| compound | space group | functional | remark | result |
|---|---|---|---|---|
| Ac2CuTiO6 | P21/c | r2SCAN+U | - | highest magnetic moment on any atom 0.51 μ_B; spontaneous magnetization 0.00 T; energy advantage of parallel spin alignment over the best alternative arrangement -100 meV per magnetic atom |
| Rb2KFeF6 | P21/c | GGA-PBEsol | - | highest magnetic moment on any atom 3.90 μ_B; spontaneous magnetization 0.00 T; energy advantage of parallel spin alignment over the best alternative arrangement -1 meV per magnetic atom |
| Nb2Se3S | P3m1 | r2SCAN+D4 | the magnetic order is undecided | highest magnetic moment on any atom 0.51 μ_B; spontaneous magnetization 0.15 T; abs(P(EF)) 59 %; energy advantage of parallel spin alignment over the best alternative arrangement 1 meV per magnetic atom |
| LuMnFe | P-3m1 | r²SCAN | the magnetic order is undecided | highest magnetic moment on any atom 3.51 μ_B; spontaneous magnetization 0.00 T; abs(P(EF)) 5 %; energy advantage of parallel spin alignment over the best alternative arrangement -113 meV per magnetic atom |
| mullite-type Bi2Fe2Al2O9 | - | r2SCAN+U | - | highest magnetic moment on any atom 3.97 μ_B; spontaneous magnetization 0.00 T; energy advantage of parallel spin alignment over the best alternative arrangement -15 meV per magnetic atom |
| PbFeO2F | Imma | r²SCAN | - | highest magnetic moment on any atom 3.83 μ_B; spontaneous magnetization 0.00 T; energy advantage of parallel spin alignment over the best alternative arrangement -246 meV per magnetic atom |
| GdBiHfO2 | Cmcm | r²SCAN | the magnetic order is undecided | highest magnetic moment on any atom 6.88 μ_B; spontaneous magnetization 0.00 T; abs(P(EF)) 0.0 %; energy advantage of parallel spin alignment over the best alternative arrangement -3 meV per magnetic atom |
| GaCrO3 | Pnma | r2SCAN+U | - | highest magnetic moment on any atom 2.38 μ_B; spontaneous magnetization 0.00 T; energy advantage of parallel spin alignment over the best alternative arrangement -20 meV per magnetic atom |
| FeAuS2 | I-42d | r²SCAN | - | highest magnetic moment on any atom 3.35 μ_B; spontaneous magnetization 0.00 T |
| CrAsTe | Pca21 | GGA-PBE | - | highest magnetic moment on any atom 2.82 μ_B; spontaneous magnetization 0.54 T; energy advantage of parallel spin alignment over the best alternative arrangement 34 meV per magnetic atom |
| Sr2MnUO6 | R-3 | r2SCAN+U | - | highest magnetic moment on any atom 4.17 μ_B; spontaneous magnetization 0.41 T; energy advantage of parallel spin alignment over the best alternative arrangement 1 meV per magnetic atom |
| Fe5Rh3 | Im-3m | r²SCAN | - | highest magnetic moment on any atom 3.30 μ_B; spontaneous magnetization 2.06 T; abs(P(EF)) 43 %; energy advantage of parallel spin alignment over the best alternative arrangement 124 meV per magnetic atom |
| Cr2Si5O12 | C222 | r2SCAN+U | - | highest magnetic moment on any atom 3.01 μ_B; spontaneous magnetization 0.00 T; energy advantage of parallel spin alignment over the best alternative arrangement -49 meV per magnetic atom |
| ZnCrVO4 | Imma | r²SCAN | the magnetic order is undecided | highest magnetic moment on any atom 2.38 μ_B; spontaneous magnetization 0.16 T; energy advantage of parallel spin alignment over the best alternative arrangement -59 meV per magnetic atom |
| TiCrBe2 | P4/mmm | r²SCAN | - | highest magnetic moment on any atom 2.24 μ_B; spontaneous magnetization 0.36 T; abs(P(EF)) 13 %; energy advantage of parallel spin alignment over the best alternative arrangement 2 meV per magnetic atom |
| RbO4 | I-42m | r²SCAN | the magnetic order is undecided | highest magnetic moment on any atom 0.22 μ_B; spontaneous magnetization 0.11 T; abs(P(EF)) 100 %; energy advantage of parallel spin alignment over the best alternative arrangement 0.0 meV per magnetic atom |